{"formula": "4H-carborundum", "case": "Ge on the Si site adjacent to a vacant C site, Si_h–C_k site pair, total magnetization 1 μ_B (q = +1) and 0 μ_B (q = 0)", "xc": "r2SCAN meta-GGA", "mass-weighted displacement ΔQ between charge states +1 and 0 [amu^½ Å]": 1.96, "peak atomic displacement for the +1/0 charge-state pair [Å]": 0.16}
{"formula": "monoclinic HfO2", "sg": "P21/c", "case": "Mg on Hf's site next to interstitial H, net spin 1 μB at charge 0 and 0 μB at charge -1", "xc": "HISS", "remark": "one charge is never the lowest (negative U)", "mass-weighted displacement ΔQ between charge states 0 and -1 [amu^½ Å]": 3.76, "peak atomic displacement for the 0/-1 charge-state pair [Å]": 0.23}
{"formula": "alpha-Al2O3", "sg": "R-3c", "case": "interstitial Mo, net spin 3 μB at charge +3 and 2 μB at charge +2", "xc": "HISS", "remark": "the same atoms are lower as another defect", "mass-weighted displacement ΔQ between charge states +3 and +2 [amu^½ Å]": 1.56, "peak atomic displacement for the +3/+2 charge-state pair [Å]": 0.12}